Y2MgCu2 (space group P4/mbm) / DFT-r2SCAN / second-order elastic constant C11: 82.8 GPa / second-order elastic constant C12: 61.7 GPa / second-order elastic constant C13: 53.6 GPa / second-order elastic constant C33: 83.4 GPa / second-order elastic constant C44: 10.6 GPa / second-order elastic constant C66: 16.4 GPa
Sc8P4S3 (space group C2/m) / DFT-r2SCAN / second-order elastic constant C46: 0.8 GPa
LiBi3O4Br2 (space group Amm2) / DFT-r2SCAN / second-order elastic constant C11: 150 GPa / second-order elastic constant C12: 23.7 GPa / second-order elastic constant C13: 20.6 GPa / second-order elastic constant C22: 151 GPa / second-order elastic constant C23: 21.7 GPa / second-order elastic constant C33: 50.9 GPa
Y3Ir2AuIn3 (space group P-62m) / DFT-r2SCAN / second-order elastic constant C11: 144 GPa / second-order elastic constant C12: 96.1 GPa / second-order elastic constant C13: 95.2 GPa / second-order elastic constant C33: 124 GPa / second-order elastic constant C44: 56.5 GPa
Ba3Ru4Ga4 (space group I-43m) / DFT-r2SCAN / second-order elastic constant C11: 93.0 GPa / second-order elastic constant C12: 59.6 GPa / second-order elastic constant C44: 35.3 GPa
Zr6CO2N3 (space group C2/m) / DFT-r2SCAN / second-order elastic constant C46: 39.2 GPa
Ca4Ag3Au (space group Pmm2) / DFT-r2SCAN / second-order elastic constant C44: 23.5 GPa / second-order elastic constant C55: 16.2 GPa / second-order elastic constant C66: 23.2 GPa
Mg3PdCu (space group Cmcm) / DFT-r2SCAN / second-order elastic constant C11: 134 GPa / second-order elastic constant C12: 58.8 GPa / second-order elastic constant C13: 25.8 GPa / second-order elastic constant C22: 72.5 GPa / second-order elastic constant C23: 58.8 GPa / second-order elastic constant C33: 134 GPa
NiCr3S6 (space group R-3) / DFT-r2SCAN / second-order elastic constant C15: -7.1 GPa
Ca5Ta4O15 (space group P-3c1) / DFT-r2SCAN / second-order elastic constant C11: 304 GPa / second-order elastic constant C12: 126 GPa / second-order elastic constant C13: 97.1 GPa / second-order elastic constant C33: 205 GPa / second-order elastic constant C44: 87.0 GPa / second-order elastic constant C14: 8.3 GPa
TaNi2Au (space group I-4m2) / DFT-r2SCAN / second-order elastic constant C11: 263 GPa / second-order elastic constant C12: 231 GPa / second-order elastic constant C13: 182 GPa / second-order elastic constant C33: 327 GPa / second-order elastic constant C44: 96.8 GPa / second-order elastic constant C66: 96.7 GPa
BaGeB2S6 (space group P1) / DFT-r2SCAN / second-order elastic constant C11: 114 GPa / second-order elastic constant C12: 20.6 GPa / second-order elastic constant C13: 29.6 GPa / second-order elastic constant C22: 102 GPa / second-order elastic constant C23: 16.1 GPa / second-order elastic constant C33: 94.4 GPa
Hf3Pt4Bi2Sb2 (space group I-42m) / DFT-r2SCAN / second-order elastic constant C11: 175 GPa / second-order elastic constant C12: 95.6 GPa / second-order elastic constant C13: 92.7 GPa / second-order elastic constant C33: 170 GPa / second-order elastic constant C44: 52.9 GPa / second-order elastic constant C66: 62.5 GPa
YScTa2Ge2 (space group P4mm) / DFT-r2SCAN / second-order elastic constant C11: 170 GPa / second-order elastic constant C12: 136 GPa / second-order elastic constant C13: 61.7 GPa / second-order elastic constant C33: 203 GPa / second-order elastic constant C44: 65.4 GPa / second-order elastic constant C66: 124 GPa
HfZr6Al (space group P4/mmm) / DFT-r2SCAN / second-order elastic constant C11: 165 GPa / second-order elastic constant C12: 51.2 GPa / second-order elastic constant C13: 77.2 GPa / second-order elastic constant C33: 118 GPa / second-order elastic constant C44: 61.7 GPa / second-order elastic constant C66: 21.1 GPa
IrAs3 (space group Im-3) / DFT-r2SCAN / second-order elastic constant C11: 285 GPa / second-order elastic constant C12: 72.8 GPa / second-order elastic constant C44: 91.9 GPa
Sc5P4Se (space group I4/m) / DFT-r2SCAN / second-order elastic constant C16: 16.9 GPa
WCr (space group Imma) / DFT-r2SCAN / second-order elastic constant C11: 449 GPa / second-order elastic constant C12: 118 GPa / second-order elastic constant C13: 106 GPa / second-order elastic constant C22: 392 GPa / second-order elastic constant C23: 187 GPa / second-order elastic constant C33: 399 GPa
Ru2NbIn (space group Fm-3m) / DFT-r2SCAN / second-order elastic constant C11: 370 GPa / second-order elastic constant C12: 160 GPa / second-order elastic constant C44: 116 GPa
Sr4Hf3SnO12 (space group P-1) / DFT-r2SCAN / second-order elastic constant C44: 98.0 GPa / second-order elastic constant C55: 92.9 GPa / second-order elastic constant C66: 96.3 GPa / second-order elastic constant C14: -0.4 GPa / second-order elastic constant C15: 0.0 GPa / second-order elastic constant C16: -0.1 GPa
ordered Sc2In0.5Al0.5 (space group P-6m2) / DFT-r2SCAN / second-order elastic constant C11: 137 GPa / second-order elastic constant C12: 64.7 GPa / second-order elastic constant C13: 26.2 GPa / second-order elastic constant C33: 145 GPa / second-order elastic constant C44: 48.7 GPa
Zn3MoN4 (space group Pmn21) / DFT-r2SCAN / second-order elastic constant C11: 252 GPa / second-order elastic constant C12: 123 GPa / second-order elastic constant C13: 106 GPa / second-order elastic constant C22: 249 GPa / second-order elastic constant C23: 106 GPa / second-order elastic constant C33: 273 GPa
MnP-type FeAs / DFT-r2SCAN / second-order elastic constant C44: 93.2 GPa / second-order elastic constant C55: 106 GPa / second-order elastic constant C66: 111 GPa
TcSi (space group P213) / DFT-r2SCAN / second-order elastic constant C11: 336 GPa / second-order elastic constant C12: 195 GPa / second-order elastic constant C44: 143 GPa
C8H6AgN3 (space group P21/c) / r²SCAN+rVV10 / second-order elastic constant C11: 118 GPa / second-order elastic constant C12: 11.1 GPa / second-order elastic constant C13: 8.7 GPa / second-order elastic constant C22: 17.0 GPa / second-order elastic constant C23: 14.1 GPa / second-order elastic constant C33: 18.2 GPa
TiV2Sb (space group P42/mmc) / DFT-r2SCAN / second-order elastic constant C11: 251 GPa / second-order elastic constant C12: 38.3 GPa / second-order elastic constant C13: 57.4 GPa / second-order elastic constant C33: 204 GPa / second-order elastic constant C44: 56.4 GPa / second-order elastic constant C66: 44.0 GPa
SnGe2S6 (space group C2/c) / r²SCAN+rVV10 / second-order elastic constant C44: 18.6 GPa / second-order elastic constant C55: 18.9 GPa / second-order elastic constant C66: 32.5 GPa / second-order elastic constant C15: 10.9 GPa / second-order elastic constant C25: 2.9 GPa / second-order elastic constant C35: -3.4 GPa
henmilite (Ca2Cu[B(OH)4]2(OH)4) / DFT-r2SCAN / second-order elastic constant C11: 72.0 GPa / second-order elastic constant C12: 27.0 GPa / second-order elastic constant C13: 29.4 GPa / second-order elastic constant C22: 73.2 GPa / second-order elastic constant C23: 29.8 GPa / second-order elastic constant C33: 76.7 GPa
TaCu4Au5 (space group P4/mmm) / DFT-r2SCAN / second-order elastic constant C11: 200 GPa / second-order elastic constant C12: 144 GPa / second-order elastic constant C13: 158 GPa / second-order elastic constant C33: 176 GPa / second-order elastic constant C44: 81.1 GPa / second-order elastic constant C66: 50.5 GPa
Hf5Si3N (space group P63/mcm) / DFT-r2SCAN / second-order elastic constant C11: 356 GPa / second-order elastic constant C12: 102 GPa / second-order elastic constant C13: 79.6 GPa / second-order elastic constant C33: 325 GPa / second-order elastic constant C44: 111 GPa
Y4AsSe3 (space group I4/mmm) / DFT-r2SCAN / second-order elastic constant C11: 205 GPa / second-order elastic constant C12: 24.5 GPa / second-order elastic constant C13: 24.3 GPa / second-order elastic constant C33: 188 GPa / second-order elastic constant C44: 28.1 GPa / second-order elastic constant C66: 28.1 GPa
Mn2CrVSe6 (space group R3) / DFT-r2SCAN / second-order elastic constant C15: -1.8 GPa